First-principles data

## MgV2O4 in I41/amd
r²SCAN results
density of states within about 0.4 eV of the Fermi level: 0.453 states/eV per atom